Calculated properties

Compound & Space group & Functional & Result \\
\hline
Al$_2$GaInSb$_4$ & P-4m2, No. 115 & r2SCAN meta-GGA & formation energy per atom -0.24 eV/atom \\
PbFeF$_6$ & Fm-3m, No. 225 & DFT (PBEsol) & V/N 18.6 Å3/atom \\